DFT results

According to DFT (r2SCAN), hexagonal Na2HfF6 (No. 189) has a bulk modulus B0 of 72 GPa.
According to DFT (r2SCAN), ZrCo2Ge2 (I4/mmm) has a bulk modulus B0 of 177 GPa.
According to r²SCAN+rVV10, rhombohedral Rb3WO3F3 (No. 146) has a bulk modulus B0 of 39 GPa.
According to r²SCAN+rVV10, monoclinic LiGa2BrCl6 (No. 9) has a bulk modulus B0 of 8 GPa.
According to r²SCAN+rVV10, rhombohedral Rb2NaAu3Bi2 (No. 166) has a bulk modulus B0 of 24 GPa.
At the DFT (r2SCAN) level, orthorhombic Ta2VGe6 (No. 21) shows a bulk modulus B0 of 152 GPa.
According to r²SCAN+rVV10, tetragonal Cu2BrCl (No. 115) has a bulk modulus B0 of 57 GPa.
At the DFT (r2SCAN) level, tetragonal ErNi4P2 (No. 136) shows a bulk modulus B0 of 187 GPa.
According to DFT (r2SCAN), orthorhombic MoNiB (No. 62) has a bulk modulus B0 of 310 GPa.
According to DFT (r2SCAN), NiIr2 (P4/mmm) has a bulk modulus B0 of 324 GPa.
At the r²SCAN+rVV10 level, Ba2CdPb (Fm-3m) shows a bulk modulus B0 of 28 GPa.
According to r²SCAN+rVV10, tetragonal LiTe (No. 136) (no spin) has a bulk modulus B0 of 21 GPa.